First-principles data

Mg2CdN2 (P-3m1), (01-11) surface / r2SCAN+rVV10 / surface energy: 0.88 J/m2
Al4HfC4 (P-3m1) / HSE / calculated E_g: 0.44 eV
VZn2N3 (Cmc2_1) / r²SCAN / mass density: 5.40 g/cm3 / formation energy with respect to competing phases: -125 meV atom⁻¹ / cohesive energy: 4.26 eV atom⁻¹
AlBeMgAgTe4 (P3m1) / r2SCAN+rVV10 / elastic shear modulus: 17 GPa / Young's modulus of elasticity: 45 GPa